Simulation summary

Within DFT (LDA), Y2VCu3 (R-3m) is found to have a net moment of 0.49 μB per atom. cubic Laves phase Co2Yb (+3% biaxial strain in the (001) plane) was studied in DFT-r2SCAN, where its net moment equals 0.99 μB per atom. Sr2CrO2Cl2 (I4/mmm) was studied in DFT-r2SCAN (remark: not the ground state), where its net moment equals 0.57 μB per atom. tetragonal Co4Rh (I4/m) was studied in optB88-vdW, where its net moment equals 1.51 μB per atom. Within LDA+U, monoclinic HfO7Si2V (C2) (at 1.5 GPa) is found to have a net moment of 0.27 μB per atom. Within DFT-r2SCAN, hexagonal FeNiP (P-62m) (+1.8% shear strain between [11-20] and [0001]) is found to have a net moment of 0.74 μB per atom. GdIr2Si2 (I4/mmm) (+1% biaxial strain in the (001) plane) was studied in rev-vdW-DF2+U+SOC, where its net moment equals 0.00 μB per atom. Within DFT (LDA), Fe2CrCSn (P4/mmm) (+3% uniaxial strain along [001], other dimensions held) is found to have a net moment of 0.83 μB per atom. Within PBEsol+U, orthorhombic MgNiO2 (Pmmm) is found to have a net moment of 0.00 μB per atom. cubic manganese hexafluorozirconate (Fm-3m) (on the lattice of MnTiF6) was studied in DD-r²SCANH, where its net moment equals 0.62 μB per atom. tetragonal As2BaCrNi (I-4m2) was studied in r²SCAN+rVV10 (remark: doubtful), where its net moment equals 0.40 μB per atom. tetragonal Co2MnPd (P4mm) was studied in HLE17, where its net moment equals 1.92 μB per atom. Within DFT-r2SCAN, tetragonal Co5Ni (P4/mmm) (on the lattice of Rh5Ni) is found to have a net moment of 1.75 μB per atom. Within WC, tetragonal AuGeMn2 (P4/mmm) (remark: doubtful: the result may owe much to the strain of another method's geometry) is found to have a net moment of 1.79 μB per atom. tetragonal Cr2Ir5Ru (I4/mmm) was studied in WC, where its net moment equals 0.24 μB per atom. AlNiF6 (R-3) was studied in LAK, where its net moment equals 0.38 μB per atom. Within rMS-RPBEl, tetragonal F4Tl2V (I4/mmm) (+1.6% biaxial strain in the (001) plane) is found to have a net moment of 0.43 μB per atom. MgFeO2 (I41/amd) was studied in DFT-r2SCAN, where its net moment equals 1.00 μB per atom. In the lab, Fe (bcc, Im-3m) shows a saturation moment per atom of 2.2 μB (0 K). Within DFT-HSE06, A15 Fe (Pm-3n) is found to have a net moment of 2.97 μB per atom. MgMnC2O6 (R-3) was studied in DFT-r2SCAN, where its net moment equals 0.50 μB per atom. Experimentally, unstrained Ni3Mn (Cu3Au type, Pm-3m) has a saturation moment per atom of 1.1 μB (0 K, ordered). L12 Ni3Mn (Pm-3m) (on the lattice of Ni3Pd) was studied in LAK, where its net moment equals 1.48 μB per atom. orthorhombic MgNiPt2 (Cmmm) (+4.5% shear strain between [010] and [100]) was studied in DFT-PBEsol, where its net moment equals 0.00 μB per atom. tetragonal Co3V2 (I4/mmm) was studied in DFT-PBEsol, where its net moment equals 0.36 μB per atom. GdZnAsO (R-3m) was studied in DFT-r2SCAN, where its net moment equals 1.75 μB per atom.